{"formula": "isomerization of adsorbed cyclo[BBB] to adsorbed open-chain BBB on the (110) surface of molybdenum", "xc": "rev-vdW-DF2", "B-B distance in the transition state (breaking bond) [Å]": 2.08, "magnitude of the transition state's imaginary frequency (rigid slab) [cm-1]": 285, "net Bader charge on the adsorbate in the transition state [e]": -1.28, "zero-point correction to the forward barrier [eV]": -0.02}
{"formula": "α-quartz silica", "sg": "P3221, no. 154", "case": "As-on-Si substitution complexed with the O self-interstitial, ground-state configuration in each charge state", "xc": "HSE", "remark": "not checked against measurements", "change in formation energy at a hydrostatic volume change of -1.5% (charge +1, Fermi level at the valence band top) [meV]": 33, "change in formation energy at a hydrostatic volume change of +1.5% (charge +1, Fermi level at the valence band top) [meV]": -24, "change in formation energy at -2% biaxial strain in the (001) plane (charge +1, Fermi level at the valence band top) [meV]": 15, "change in formation energy at +2% biaxial strain in the (001) plane (charge +1, Fermi level at the valence band top) [meV]": 18, "change in formation energy at -1% strain under uniaxial stress along [100] in the most favourable orientation (charge +1, Fermi level at the valence band top) [meV]": -1, "change in formation energy at +1% strain under uniaxial stress along [100] in the most favourable orientation (charge +1, Fermi level at the valence band top) [meV]": -1}
{"formula": "bare amorphous InGaZnO4", "case": "C atom (in C2H5; bonded to 3 H and C) of reacted InEt3 (split into C4H10In (on O) and C2H5 (on In)), coverage 0.86 per nm²", "xc": "PBEsol ΔSCF on r2SCAN+rVV10 geometries", "remark": "not checked against measurements; one small patch, and a learned potential made the glass; other products may be lower", "core-level C 1s binding-energy shift (relative to C bonded to 3 H and C in gaseous InEt3) [eV]": 0.44}
{"formula": "the gas-phase dissociative electron attachment e⁻ + TaCl4(NEtMe) → TaCl4 + NEtMe⁻", "xc": "ωB97M-V//ωB97X-D3(BJ)", "remark": "not checked against measurements", "thermochemical threshold energy at 0 K [eV]": 2.60}
{"formula": "baddeleyite-type hafnium oxide", "case": "interstitial H atom complexed with the O self-interstitial, charge +1, on the O site with 3 Hf at 2.04 to 2.14 Å, atom: O with 1 O at 1.50 Å and 3 Hf at 2.20 to 2.21 Å, bonded to the defect's own O", "xc": "r2SCAN ΔSCF", "remark": "such values missed their lab check", "core-level O 1s binding-energy shift (relative to the same site in the perfect crystal) [eV]": 2.86, "core-level O 1s binding-energy shift (relative to the mean over O's sites in the perfect crystal) [eV]": 2.62, "initial-state part of the O 1s shift (relative to the same site in the perfect crystal) [eV]": 2.80, "final-state (screening) part of the O 1s shift (relative to the same site in the perfect crystal) [eV]": 0.06}
{"formula": "diamond cubic Si", "sg": "Fd-3m", "case": "Ge on Si's site next to interstitial C, charge +1, spin 1/2, about Cs symmetry, nucleus: Si with 1 C at 1.85 Å, 2 Si at 2.34 Å and 1 Ge at 2.50 Å, 1.85 Å from the atom with the most spin", "xc": "DD-PBE0 on HSE06 geometries", "remark": "sensitive to the k-mesh", "net spin on the atom (in its Voronoi cell) [electrons]": 0.018}
{"formula": "atomic H adsorbed on Si/Ti-terminated C54-TiSi2(131) (axes a < b < c)", "xc": "RPBE//rev-vdW-DF2", "remark": "the same calculation in rev-vdW-DF2 missed its lab check", "formation energy (against H2(g)) [eV]": -0.10}
{"formula": "bare Ru(0001) surface", "case": "O atom (bonded to 3 Ru of the surface) of the adsorbed product of the step MoO2Cl2 → MoOCl2* + O*, θ = 0.99 nm⁻²", "xc": "r2SCAN on r2SCAN+rVV10 geometries", "remark": "the product may have lower forms", "Bader charge of O (ground state) [e]": -0.85, "Bader charge of O (with the core hole, counting its charge) [e]": -0.64, "adsorbate's gain of Bader electrons with the core hole (which overstates the charge transfer)": 0.81}
{"formula": "the transition state of the gas-phase silylation Rh(acac)(cod) + SiH4 → Rh(SiH3)(cod) + Hacac", "case": "singlet path, step 1 of 2; Hacac: acetylacetone (enol), acac: acetylacetonate, cod: 1,5-cyclooctadiene", "xc": "ωB97X-D3(BJ)", "magnitude of the imaginary frequency [cm-1]": 69, "Rh-H distance (additional bond between the two reactants) [Å]": 1.79, "Rh-H Mayer bond order (additional bond between the two reactants)": 0.30, "total Hirshfeld charge on the first reactant's atoms [e]": 0.08}
{"formula": "BI3 adsorbed on hydroxylated α-Al2O3(0001) with 15.3 × 10¹⁴ bridging OH per cm²", "case": "intact molecule, surface coverage 0.73 nm^-2", "xc": "ωB97M-V//r2SCAN+rVV10", "remark": "not checked against measurements; a bond of the surface opens", "adsorption energy (negative if bound) [eV]": -1.70}
{"formula": "Ni(CH5N)(H2O)5²⁺ (aq)", "case": "octahedral, triplet, ligand bound by 1 amine N; ligand, in any protonation state: methylamine", "xc": "B3LYP-D4/C-PCM with no outer waters", "bond length from Ni to the ligand's amine N [Å]": 2.069, "shortest bond length from Ni to water [Å]": 2.104, "longest bond length from Ni to water [Å]": 2.116}
{"formula": "N on O's site in amorphous In-Ga-Zn oxide (In:Ga:Zn = 2:3:1)", "case": "at an O site originally bonded to Ga at 1.84 Å, Ga at 1.87 Å, In at 2.07 Å, Fermi level at the conduction band minimum, against ½N2 and ½O2", "xc": "HSE", "remark": "a learned potential made the glass; not checked against measurements, and a related check on crystals missed; a single hole may be bound too weakly; one site in one model", "formation energy (charge 0) [eV]": 4.59}
{"formula": "the aqueous cleavage of the Si-O bond of Si(OH)2F-OSiH3 (a cluster model of SiO2) by acid hydrolysis with H3O⁺", "case": "no further explicit waters, etchant at 1 mol/L, associative path", "xc": "DLPNO-CCSD(T)/CBS//B3LYP-D4 plus ωB97M-V/SMD solvation", "remark": "this method missed its lab check; the change with temperature is unreliable; with so few waters the separated reactants lie too high, so the etchant seems too reactive", "log10 of the Eyring rate per bond in s⁻¹ (80 °C, 1 mol/L of etchant)": -1.1, "log10 of the Eyring rate per bond in s⁻¹ (160 °C, 1 mol/L of etchant)": 0.4}
{"formula": "diffusion of the Sc self-interstitial along the Σ5 (210)[001] symmetric tilt grain boundary in L12 Al3Sc", "xc": "RPBE", "remark": "not checked against measurements; the defect's lowest form includes an antisite, and might come apart; a path might leave an antisite behind; may depend on the cell's width", "migration barrier (along [1-20]) [eV]": 2.39, "migration barrier in the easiest direction minus the bulk's [eV]": 0.91, "migration barrier in the easiest direction minus the bulk's, plus the segregation energy [eV]": -2.39}
{"formula": "gas-phase abstraction MoH2Cp2 + O → MoHCp2 + OH", "xc": "PW6B95-D3(BJ)//ωB97X-D3(BJ)", "remark": "the same calculation in ωB97M-V missed its lab check on transition metals' reaction enthalpies", "reaction enthalpy at 298 K [kJ/mol]": -147.2}
{"formula": "O vacancy with one extra Cl atom near the interface between (001)-oriented bixbyite In2O3 and an amorphous Al2O3 overlayer", "case": "1.2 Å into the a-Al2O3 from interface 1", "xc": "HISS", "remark": "one site in one model; a lower structure may be missing; not checked against measurements", "binding energy (positive if bound) relative to a free Cl atom (Fermi level at the VBM of bixbyite In2O3) [eV]": -0.15, "binding energy (positive if bound) relative to a free Cl atom (Fermi level at mid-gap of bixbyite In2O3) [eV]": 1.63, "binding energy (positive if bound) relative to a free Cl atom (Fermi level at the CBM of bixbyite In2O3) [eV]": 3.40}
{"formula": "ZrC (zirconium carbide)", "sg": "Fm-3m, no. 225", "case": "cleavage on the (100) plane, zirconium and carbon in the top layer of each fracture surface, split between planes spaced 2.36 Å apart", "xc": "r²SCAN", "rigid separation energy (at a rigid opening of 1.05 Å) [J/m²]": 2.238, "rigid separation energy (at a rigid opening of 1.4 Å) [J/m²]": 2.758, "rigid separation energy (at a rigid opening of 1.9 Å) [J/m²]": 3.183, "rigid separation energy (at a rigid opening of 2.6 Å) [J/m²]": 3.437, "rigid separation energy (at a rigid opening of 3.6 Å) [J/m²]": 3.546, "rigid separation energy (rigidly separated, far apart) [J/m²]": 3.580}
{"formula": "the gas-phase dissociative ionization e⁻ + Rh(CO)(PF3) → Rh(CO) + PF3⁺ + 2 e⁻", "xc": "CCSD(T)//ωB97X-D3(BJ)", "remark": "not checked against measurements; some of this molecule's thresholds have a large triples correction", "thermochemical threshold energy at 0 K [eV]": 12.91}
{"formula": "Ag substituting for Ni at the Σ3 (112)[1-10] symmetric tilt grain boundary in CsCl-type NiAl", "case": "substituting on the most compressed Ni site, one solute atom per 0.80 nm²", "xc": "r²SCAN", "remark": "not checked against measurements", "segregation energy from a substitutional site in bulk NiAl (negative if bound) [eV]": 0.13}
{"formula": "pristine (100) surface of TiN", "case": "reaction Ru(PhEt)(Et-chd) → Ru(PhEt)* + Et-chd* (Ru(PhEt)(Et-chd) = (1-ethyl-1,4-cyclohexadiene)(ethylbenzene)ruthenium) at a full inhibitor layer of acetic acid (bound by AcOH → C2H3O2* + ½ H2; 5.6 per nm²), 1.78 nm² supercell", "xc": "rev-vdW-DF2//r2SCAN+rVV10", "remark": "not checked against measurements; a structure isn't fully relaxed; from a constrained structure, not a true saddle; its electronic state is in doubt", "activation barrier (from the adsorbed state) [eV]": 5.31}
{"formula": "oxygen vacancy (V_O) in a-Ga2O3", "case": "24-site average, local environment of the O site: 3 Ga", "xc": "HSE", "remark": "a learned potential made the glass; probably too shallow; leaves out levels buried in the valence band", "filled Kohn-Sham defect level relative to the conduction band minimum (charge 0) [eV]": -2.51}
{"formula": "monoclinic ZrO2(-111) ALD starting surface with 4.5 bridging hydroxyls (OH) per nm²", "case": "reaction O-Zr(NEtMe)3* + H2O → O-Zr(NEtMe)2(OH)* + HNEtMe (co-reactant's ligand exchange; following O-H* + Zr(NEtMe)4 → O-Zr(NEtMe)3* + HNEtMe; the grafted Zr is bonded to two O of the surface), 1.33 nm² surface cell", "xc": "r2SCAN+rVV10", "remark": "this method missed its lab check on barriers; the barrier may be largely the molecule's release from another site", "activation barrier (from the adsorbed state) [eV]": 0.99, "transition-state energy (relative to the separated reactants) [eV]": -0.22, "reverse barrier (from the adsorbed products) [eV]": 0.69}
{"formula": "fcc Cu(100) with an Al coverage of 7.8 atoms/nm², randomly deposited and annealed", "case": "mean of 2 realizations, slab cross-section 102 Å²", "xc": "r2SCAN + Boltzmann transport", "remark": "this method missed its lab check; the added atoms have clustered", "diffuseness 1 - p of electron scattering (share of drift momentum lost, 0 if specular)": 0.766, "added resistivity times thickness per surface of a thick film [μΩ cm nm]": 8.75}
{"formula": "aqueous conversion of [Mn(C3H4N2)(H2O)5]²⁺ (octahedral, sextet, ligand bound by 1 ring N, protonated at ring N) to [Mn(C3H4N2)(H2O)4]²⁺ (trigonal bipyramidal, sextet, ligand bound by 1 ring N, protonated at ring N)", "case": "balanced by liquid water; ligand, in any protonation state: pyrazole", "xc": "LC-ωPBE-D3(BJ)/SMD//B3LYP-D4 with no outer waters", "remark": "not checked against measurements", "standard Gibbs energy change at 25 °C [kJ/mol]": 13.5}